First-principles data

Formula; Symmetry; Method; Result
Ni₅HfO₄(BO₃)₂; Pnma; r²SCAN+U; "largest atomic moment 1.70 μB; magnetisation 0.00 T; lead of parallel spins over the best other order -16 meV per magnetic atom"
GaAlTiO₅; Amm2; DFT-HSE06; calculated band gap 4.79 eV